Simulation summary

According to r²SCAN, an O atom (neighbours Ga at 1.86 Å (which has 4 O), Ga at 1.94 Å (3 O), Zn at 1.94 Å (4 O); 3.08 Å from the defect) at an O vacancy (charge 0; the missing O was bonded to 1 Ga and 2 Zn; nearest metals Ga at 1.4 Å, Zn at 1.6 Å, Zn at 2.2 Å, Ga at 3.1 Å and Ga at 3.5 Å) in amorphous ternary oxide containing gallium and zinc in a mole ratio of 1 to 1 (remark: such values missed their lab check; a learned potential made the glass) has an electric quadrupole coupling constant C_Q of the O-17 nucleus of 3.94 MHz and an electric-field-gradient (EFG) asymmetry η of 0.72.

According to TASK, an O vacancy near the interface of the (001) face of monoclinic HfO2 on amorphous SiO2 (1.7 Å into the monoclinic HfO2 from interface 2, at a site bonded to 3 Hf) (remark: one site in one model; not converged with the cell's size; the same calculation in HSE06 missed its lab check) has an effective correlation energy U_eff at charge state +1 of 0.24 eV.

According to PBEsol on r2SCAN+rVV10 geometries, rutile TiO2 with 2 Ba for Ti and 2 O vacancies in 8 formula units (lowest arrangement found, stress-free, space group C2, the ideal rutile cell's axes a ≤ b) (remark: not checked against measurements; the rutile cell is probably only metastable; the rutile cell is partly reconstructed; functionals give different space groups; the structure is a saddle, not a minimum) has a mean Born dynamical charge of titanium in the a direction of 4.70 e, an avg. Ti Born effective charge (BEC, bb component) of 4.57 e, a mean cc component of the Born effective charge tensor of Ti of 5.34 e, a mean Born dynamical charge of barium in the a direction of 2.89 e, an avg. Ba Born effective charge (BEC, bb component) of 3.00 e and a mean cc component of the Born effective charge tensor of Ba of 2.56 e.

According to r2SCAN (VASP), substitutional Al on the Si site at the (111) intrinsic stacking fault in Si (space group No. 227) (charge -1) (remark: not checked against measurements) has a segregation energy at the site closest to the fault plane (negative = bound) of -0.053 eV.

At the B2GP-PLYP-D3(BJ)//ωB97X-D3(BJ) level, the gas-phase dissociative ionization e⁻ + Ir(C5Me5)(C2H4)2 → Ir(C2H4)2 + C5Me5⁺ + 2 e⁻ (remark: not checked against measurements) shows a thermochemical reaction threshold ΔE(0 K) of 11.01 eV.

At the r2SCAN on HSE06 geometries level, the point defect Cl(C) in diamond (C) (charge +1, spin 1, about C2v symmetry) shows a total spin population on the C atoms of 1.71 electrons and a total spin population on the Cl atoms of 0.29 electrons.

At the HSE06 on r2SCAN geometries level, a Zn atom (bonded to 5 O at 2.01 to 2.10 Å) in amorphous indium gallium zinc oxide with an atomic ratio of In:Ga:Zn = 1:2:1 (defect-free, quenched sample 3) (remark: such values missed their lab check; a learned potential made the glass) shows a ⁶⁷Zn quadrupole coupling C_Q (eQV_zz/h) of 17.9 MHz.

According to r2SCAN+rVV10//rev-vdW-DF2, SiHCl2 adsorbed on the Si-terminated TiSi(210) surface (b < c < a) (remark: the same calculation in rev-vdW-DF2 missed its lab check) has a formation energy w.r.t. HCl(g) + SiH4(g) + H2(g) of -3.01 eV.

According to r2SCAN+rVV10, the band of the O-H stretch of hydrogen-bonded OH bonded to Si (one mode per cell) at the reacting site before the step O-H* + (O)2HfCl2* → (O)3HfCl* + HCl (earlier: HfCl4 binds at O-H and loses Cl as HCl, then the grafted group loses Cl as HCl to another O-H) on amorphous SiO2 with 4.1 OH/nm² (1.5 nm² cell) (remark: such values missed their lab check in r2SCAN+rVV10; one small patch, and a learned potential made the glass; rough for a hydrogen-bonded group) has a Morse estimate of the anharmonic vibrational wave number of 3385 1/cm.

At the ωB97M-V//ωB97X-D3(BJ) level, the splitting of a free Ru(O)H molecule into neutral RuH and O fragments (remark: not checked against measurements) shows a BDE(0 K) of 4.71 eV.

At the HISS level, substitutional N at the O site in a-InGaZnO with In:Ga:Zn = 4:2:3 (at an O site originally bonded to Ga at 1.85 Å, In at 2.09 Å, In at 2.14 Å, Fermi level at the conduction band minimum, against ½N2 and ½O2) (remark: a learned potential made the glass; not checked against measurements, and a related check on crystals missed; a single hole may be bound too weakly; one site in one model) shows an E_f (q = 0) of 4.69 eV.

At the HSE level, single Al adatom on a freestanding 1T-HfS2 monolayer (remark: such sites, shapes and spins missed their lab check) shows a net spin magnetic moment (q = +2) of 1 Bohr magnetons, a d_min(Al–S) in charge state +2 of 2.32 Å, an out-of-plane height of Al above the monolayer's outer atomic plane in the +2 charge state of 1.18 Å, a q_Bader(Al), charge state +2 of 1.70 e, a net spin magnetic moment (q = +1) of 0.0 Bohr magnetons and a d_min(Al–S) in charge state +1 of 2.68 Å.